Simulation summary

1. Fe7Ni2 (space group P-3m1), +3.6% biaxial strain in the (0001) plane: PBEsol+SOC net spin moment 2.17 Bohr magnetons per atom